Formula	System	Theory	Remark	Result
hydroxylated m-HfO2(-111) with terminal and bridging OH coverages of 2.3 and 2.3 nm⁻²	Cl atom (in Cl4Mo; bonded to Mo, and to Hf of the surface; Cl-Mo 2.61 Å, Cl-surface Hf 2.57 Å) of the adsorbed product of the step O-H* + MoCl5 → O-MoCl4* + HCl, adsorbed at an areal density of 0.76/nm²	HSE06 ΔSCF on r2SCAN+rVV10 geometries	its lab check passed, but had no case like this; the product may have lower forms	Cl 2p3/2 core-electron binding energy (CEBE) from the adsorbate-free substrate's vacuum level on a scale anchored to one measured line 203.41 eV
Si(100)-(2×1), with one OH and one H on each dimer, and every OH on the same side of the row	Cl atom (bonded to Al; one of 3 alike) of intact adsorbed AlCl3, coverage 0.85 per nm²	PBEsol ΔSCF on r2SCAN+rVV10 geometries	its lab check passed, but had no case like this	Cl 2p3/2 core-electron binding energy (CEBE) from the adsorbate-free substrate's vacuum level on a scale anchored to one measured line 203.47 eV
SiO2 (amorphous, dried, strained and exposed Si, free OH: 1.4/nm²)	Cl atom (bonded to Mo; Cl-Mo 2.24 Å) of intact adsorbed MoOCl4, adsorbed at an areal density of 0.69/nm²	HSE06 ΔSCF on r2SCAN+rVV10 geometries	its lab check passed, but had no case like this; one small patch, and a learned potential made the glass; the surface is metastable, as it has a lower form; at best metastable, as a reacted form is lower; less sure, as electrons probably drifted into a level that the hole pulls down	Cl 2p3/2 core-electron binding energy (CEBE) from the adsorbate-free substrate's vacuum level on a scale anchored to one measured line 206.13 eV
pristine Ir(111)	Cl atom (bonded to 3 Ir of the surface) of reacted SiHCl3 (split into Cl2Si (on Ir), H (on Ir) and Cl (on Ir)), adsorbed at an areal density of 0.98/nm²	PBEsol ΔSCF on r2SCAN+rVV10 geometries	its lab check passed, but had no case like this; other products may be lower	BE(Cl 2p3/2) relative to the Fermi edge with single-line experimental calibration 198.91 eV